Task: estimate the RPBE//rev-vdW-DF2 result for an adlayer of CH3C on N-terminated ε-TaN(10-11) (1.12 nm² cell) (remark: not checked against measurements; the surface itself rearranges; at best metastable in rev-vdW-DF2; lies above a mixture of thinner and denser layers in rev-vdW-DF2).
Answer: average formation energy per adsorbed species at 8.9 per square nanometre, relative to CH4 and H2 in the gas phase 3.05 eV